Computed values

β-Si3N4(10-10) with NH2 and NH coverages of 4.5 and 4.5 nm⁻², etch step (*N)3SiF + HF(g) + NH3(g) → (*N)2SiF2 + *NH + NH3(g) (HF breaking the Si-N back bond, with NH3 as the proton's relay), 1.32 nm² surface cell
functional: HSE06-D3(BJ)//r²SCAN+rVV10 with a ωB97M-V cluster correction
remark: not checked against measurements; a better way to the gas may need less
energy required to desorb the volatile reaction product: 0.45 eV